## MnB2O4 [C2/c], start: HSE06
DFT (HSE06) results
bandgap of the HSE06 calculation used as input to G0W0: 5.86 eV

## MnScO3 [Cc], start: HSE06
DFT (HSE06) results
bandgap of the HSE06 calculation used as input to G0W0: 1.78 eV

## perovskite potassium cobalt fluoride [Pm-3m], start: HSE06
DFT (HSE06) results
bandgap of the HSE06 calculation used as input to G0W0: 5.09 eV

## Na3Cu2FeO6 [C2/m]
DFT (HSE06) results
bandgap of the HSE06 calculation used as input to G0W0: 1.77 eV

## ZnMnSe2 [P-4m2], start: HSE06
DFT (HSE06) results
bandgap of the HSE06 calculation used as input to G0W0: 3.00 eV

## perovskite RbMnF3 [Pm-3m]
DFT (HSE06) results
bandgap of the HSE06 calculation used as input to G0W0: 5.45 eV

## LiV3O6 [P1]
DFT (HSE06) results
bandgap of the HSE06 calculation used as input to G0W0: 1.88 eV

## iron(II) fluoride [C2/m], start: HSE06
DFT (HSE06) results
bandgap of the HSE06 calculation used as input to G0W0: 3.27 eV

## Ag3Ni2F7 [Cm], start: HSE06
DFT (HSE06) results
bandgap of the HSE06 calculation used as input to G0W0: 3.08 eV

## wurtzite manganese(II) oxide, start: HSE06
DFT (HSE06) results
bandgap of the HSE06 calculation used as input to G0W0: 1.95 eV

## CoFe2GeO6 [R3], start: HSE06
DFT (HSE06) results
bandgap of the HSE06 calculation used as input to G0W0: 2.41 eV

## iron(II) chromate [I-4], start: HSE06
DFT (HSE06) results
bandgap of the HSE06 calculation used as input to G0W0: 1.57 eV

## CrMoO4 [I41md], start: HSE06
DFT (HSE06) results
bandgap of the HSE06 calculation used as input to G0W0: 1.61 eV

## KCdCrO3 [P3m1], start: HSE06
DFT (HSE06) results
bandgap of the HSE06 calculation used as input to G0W0: 3.20 eV

## nickel oxide [Fm-3m], start: HSE06
DFT (HSE06) results
bandgap of the HSE06 calculation used as input to G0W0: 4.45 eV

## iron(II) oxide [C2/c], start: HSE06
DFT (HSE06) results
bandgap of the HSE06 calculation used as input to G0W0: 2.28 eV

## FeCrF6 [R-3], start: HSE06
DFT (HSE06) results
bandgap of the HSE06 calculation used as input to G0W0: 3.89 eV